According to DFT-LDA, ordered Hf0.75Zr0.25S2 (space group P-3m1) has a mean atomic volume of 20.6 Å^3/atom. At the mBEEF level, L12 CrPd3 (space group Pm-3m) (under +6.75% shear between [110] and [001]) (remark: not the ground state) shows a density of electronic states g(E) within roughly 0.2 eV on either side of the Fermi level of 1.161 states/eV per atom, an average vF of 2.954 10⁵ m/s, a spin polarization near the Fermi level of 37.52 %, a max. atomic spin moment ms of 3.446 μB, a strain energy per atom of 13.30 meV per atom and a stress in shear of 5.327 GPa.